Simulation summary

An O_C-O_C pair in 4H-SiC (4H polytype, charge 0, C1 symmetry, atom: the defect's O with the longer distance to its nearest Si, with 3 Si as neighbours) was studied in r2SCAN meta-GGA, where its on-site force constant (stiffest axis, with all other atoms held) equals 20.0 eV/Å², its on-site force constant (middle axis, with all other atoms held) equals 14.0 eV/Å² and its on-site force constant (softest axis, with all other atoms held) equals 9.60 eV/Å².
Within PBE0-D3(BJ)//ωB97X-D3(BJ), the gas-phase ion-pair formation e⁻ + BMeI2 → BMeI⁺ + I⁻ + e⁻ (remark: not checked against measurements) is found to have a thermochemical threshold energy at 0 K of 7.12 eV.
F in place of one Ir atom 4.4 Å below the Al/Ir-terminated IrAl(110) surface was studied in r2SCAN+rVV10 on rescaled rev-vdW-DF2 geometries (remark: the same calculation in rev-vdW-DF2 missed its lab check on pure metals), where its substitution energy (F taken from gaseous HF minus ½ H2, Ir returned to solid Ir) equals 3.01 eV.
cuprite Cu2O was studied in rev-vdW-DF2 (remark: not checked against measurements), where its harmonic free energy of formation at 200 °C (from solid Cu and O2 gas at 1 bar) equals -0.346 eV/atom, its harmonic free energy of formation at 300 °C (from solid Cu and O2 gas at 1 bar) equals -0.322 eV/atom and its harmonic free energy of formation at 400 °C (from solid Cu and O2 gas at 1 bar) equals -0.298 eV/atom.
the polar dissociation of an isolated PtO2 molecule to PtO⁺ and O⁻ by electron impact was studied in PBE0-D3(BJ)//ωB97X-D3(BJ) (remark: not checked against measurements), where its thermochemical threshold energy at 0 K equals 12.89 eV.
Chlorotrimethylsilane adsorbed on bare Cu(111) (0.88 nm² cell) was studied in transition-state theory on optB88-vdW//r2SCAN+rVV10 (remark: not checked against measurements), where its Arrhenius activation energy of molecular desorption (250 °C) equals 0.45 eV, its log10 of the rate constant of molecular desorption in s⁻¹ (150 °C) equals 10.2, its log10 of the rate constant of molecular desorption in s⁻¹ (250 °C) equals 11.3, its log10 of the rate constant of molecular desorption in s⁻¹ (350 °C) equals 12.0 and its log10 of the rate constant of molecular desorption in s⁻¹ (450 °C) equals 12.4.
Within transition-state theory on optB88-vdW//r2SCAN+rVV10, the reaction MoO2Cl2 → MoO2Cl2* (in which the surface's O-Si bond parts) at a full inhibitor layer of butanethiol (bound by BuSH → C4H9S* + H*; 0.7 per nm²) on dried amorphous SiO2, with strained, exposed Si and 1.4 free OH per nm² (1.45 nm² cell, gas at 10 Pa) (remark: not checked against measurements; an unconfirmed saddle; one patch of a glass that a learned potential made; the product can fall back, so it assumes a further step that takes 1 s; the slab has a lower form; with estimated vibrations) is found to have a log10 of the net rate per site in s⁻¹, ignoring competing reactions (250 °C) of -0.6, a log10 of the net rate per site in s⁻¹, ignoring competing reactions (400 °C) of -3.6 and a log10 of the net rate per site in s⁻¹, ignoring competing reactions (550 °C) of -5.5.
the gas-phase abstraction SiH(CH3)3 + O → Si(CH3)3 + OH was studied in transition-state theory with Eckart tunneling on PW6B95-D3(BJ)//ωB97X-D3(BJ) (remark: a lower saddle may exist), where its log10 of the rate constant in cm³ molecule⁻¹ s⁻¹ (100 °C, high-pressure limit) equals -9.5, its log10 of the rate constant in cm³ molecule⁻¹ s⁻¹ (200 °C, high-pressure limit) equals -9.7, its log10 of the rate constant in cm³ molecule⁻¹ s⁻¹ (300 °C, high-pressure limit) equals -9.9 and its log10 of the rate constant in cm³ molecule⁻¹ s⁻¹ (400 °C, high-pressure limit) equals -10.1.